{"compound": "C", "space_group": "Fd-3m", "method": "DFT (LDA)", "energy relative to the P63/mmc structure [meV/atom]": -11.75}
{"compound": "MgO", "space_group": "Fm-3m", "method": "DFT (r2SCAN)", "remark": "doubtful: it includes the strain energy of another functional's geometry", "energy relative to the P63/mmc structure [meV/atom]": -63.11}
{"compound": "BN", "space_group": "#194", "system": "starting prototype: NiAs", "method": "non-SCC DFTB+LJ (tight binding)", "remark": "doubtful: it includes the strain energy of another functional's geometry", "energy relative to the P63/mmc structure [meV/atom]": 3303}
{"compound": "tetragonal SrTiO3", "space_group": "I4/mcm", "method": "SevenNet-0 (machine-learned potential)", "energy relative to the P63/mmc structure [meV/atom]": -38.24}
{"compound": "indium sulfide InS", "space_group": "#225", "method": "DFT (LDA)", "remark": "doubtful: it includes the strain energy of another functional's geometry", "energy relative to the P63/mmc structure [meV/atom]": 59.74}
{"compound": "Cu", "space_group": "#139", "method": "AM05", "remark": "doubtful: it includes the strain energy of another functional's geometry", "energy relative to the P63/mmc structure [meV/atom]": 38.32}
{"compound": "AlN", "space_group": "F-43m", "method": "DFT (PBE)", "energy relative to the P63/mmc structure [meV/atom]": -93.90}
{"compound": "copper selenide CuSe", "space_group": "#216", "method": "PET-OMat-S (machine-learned potential)", "remark": "doubtful: it includes the strain energy of another functional's geometry", "energy relative to the P63/mmc structure [meV/atom]": -8.39}
{"compound": "hafnium nitride HfN", "space_group": "#186", "method": "WC", "remark": "doubtful: it includes the strain energy of another functional's geometry", "energy relative to the P63/mmc structure [meV/atom]": 471.0}
{"compound": "titanium antimonide TiSb", "space_group": "#225", "method": "SCAN", "remark": "doubtful: it includes the strain energy of another functional's geometry", "energy relative to the P63/mmc structure [meV/atom]": 184.3}
{"compound": "zinc blende GeC", "space_group": "#216", "method": "DFT (PBE)", "remark": "doubtful: it includes the strain energy of another functional's geometry", "energy relative to the P63/mmc structure [meV/atom]": -434.7}
{"compound": "rutile SnO2", "method": "MACE-MPA-0 (machine-learned potential)", "energy relative to the P63/mmc structure [meV/atom]": -467.9}
{"compound": "Mg", "space_group": "#12", "method": "revPBE", "remark": "doubtful: it includes the strain energy of another functional's geometry", "energy relative to the P63/mmc structure [meV/atom]": -6.29}
{"compound": "C15 MgZn2", "space_group": "Fd-3m", "system": "started as Fd-3m", "method": "DFT (PBEsol)", "remark": "doubtful", "energy relative to the P63/mmc structure [meV/atom]": 1.04}
{"compound": "fluorite-type SiO2", "space_group": "Fm-3m", "method": "rVV10", "energy relative to the P63/mmc structure [meV/atom]": 1200}
{"compound": "body-centered cubic Sn", "method": "DFT (PBE)", "remark": "doubtful", "energy relative to the P63/mmc structure [meV/atom]": 66.90}
{"compound": "GaS", "space_group": "P63/mmc", "system": "started as NiAs type", "method": "PBEsol+D3(BJ)", "remark": "doubtful: it includes the strain energy of another functional's geometry", "energy relative to the P63/mmc structure [meV/atom]": 130.3}
{"compound": "Cu-Sn compound CuSn3", "space_group": "#12", "method": "DFT (PBEsol)", "remark": "doubtful", "energy relative to the P63/mmc structure [meV/atom]": -87.57}
{"compound": "Ag", "method": "SCAN", "remark": "doubtful: it includes the strain energy of another functional's geometry", "energy relative to the P63/mmc structure [meV/atom]": 0.56}
{"compound": "Ta-Cu compound TaCu", "space_group": "#221", "method": "DFT (PBEsol)", "remark": "doubtful: it includes the strain energy of another functional's geometry", "energy relative to the P63/mmc structure [meV/atom]": -408.7}
{"compound": "zirconium nitride ZrN", "space_group": "#187", "method": "PET-OMAD-S (machine-learned potential)", "energy relative to the P63/mmc structure [meV/atom]": 364.7}
{"compound": "antifluorite Na2S", "space_group": "Fm-3m", "method": "DFT (PBE)", "energy relative to the P63/mmc structure [meV/atom]": -104.5}
{"compound": "scandium nitride ScN", "space_group": "#187", "method": "PET-OMat-S+D3(BJ) (machine-learned potential)", "energy relative to the P63/mmc structure [meV/atom]": 376.0}
{"compound": "titanium germanide TiGe", "space_group": "#194", "system": "starting prototype: NiAs", "method": "DFT (LDA)", "energy relative to the P63/mmc structure [meV/atom]": -303.4}
{"compound": "platinum antimonide PtSb", "space_group": "#225", "method": "DFT (LDA)", "remark": "doubtful: it includes the strain energy of another functional's geometry", "energy relative to the P63/mmc structure [meV/atom]": 168.8}
{"compound": "BP", "space_group": "#42", "method": "DFT (PBEsol)", "remark": "doubtful: it includes the strain energy of another functional's geometry", "energy relative to the P63/mmc structure [meV/atom]": 7.61}
{"compound": "gamma-CuBr", "system": "initial symmetry I-4m2", "method": "PET-MAD-S 1.6+D3(BJ) (machine-learned potential)", "energy relative to the P63/mmc structure [meV/atom]": -45.29}
{"compound": "zinc blende ZnS", "space_group": "#216", "method": "PBE+D3(BJ)", "energy relative to the P63/mmc structure [meV/atom]": -263.6}
{"compound": "chromium antimonide CrSb", "space_group": "#63", "method": "DFT (PBE)", "remark": "doubtful: it includes the strain energy of another functional's geometry", "energy relative to the P63/mmc structure [meV/atom]": -0.07}